missing O atom near the SiO<sub>2</sub>-on-4H-SiC interface on the polar faces (model 3), in a-SiO<sub>2</sub> 2.7 Å from interface 1, the Si-face 4H-SiC(0001)/a-SiO<sub>2</sub> interface, site bound to 2 Si; r2SCAN (remark: one site in one model; shallow levels aren't counted); stable charge state at the VBM of 4H-SiC 2 e; thermodynamically stable charge state with the Fermi level at the 4H-SiC CBM 0.00 e